When the F_O defect (4-fold site) in Mn2V2O7 (manganese pyrovanadate) (C2/m, #12) (substitution level 1/21) is calculated with DFT (PBEsol), the total spin moment m_s of the cell is 31 Bohr magnetons and the maximum site-projected spin moment is 3.722 Bohr magnetons.
When Mg3STe2 (P-3m1) is calculated with DFT (PBEsol), the a is 4.012 angstrom, the c is 9.830 angstrom, the calculated density is 4.364 g/cm³, the average nearest-neighbor distance is 2.808 angstrom and the smallest interatomic separation is 2.714 angstrom.
We ran DFT (PBE) on Au1 Cu1 Sn8 (C222, #21) and found that its a is 6.549 angstrom, its unit-cell edge length b is 11.83 angstrom, its c is 6.585 angstrom, its calculated density is 7.878 g/cm³, its average nearest-neighbor distance is 2.823 angstrom and its smallest interatomic separation is 2.811 angstrom.
We ran LAK on the (001) surface of diamond cubic Si (Fd-3m) (9.6 Å film, hydrogen-capped) (remark: doubtful: it includes the strain energy of another functional's geometry) and found that its surface energy referenced to the bulk and molecular H2 is 0.363 J m-2.